| Formula | Space group | Functional | Remark | Mean distance from the Tl site to its 9 nearest neighbours [Å] |
|---|---|---|---|---|
| orthorhombic TlPbBr3 | Pnma, no. 62 | DFT (r2SCAN) | doubtful: the result may have an error that comes from the set-up or the analysis | 3.563 |